Simulation summary

| crystal | symmetry | method | Sn 5p PDOS per atom integrated over occupied states | occupied Sn 5p band center relative to the Fermi level [eV] |
|---|---|---|---|---|
| Ca2Pt4CuSn3 | P-4m2 | r²SCAN | 3.0 | -3.67 |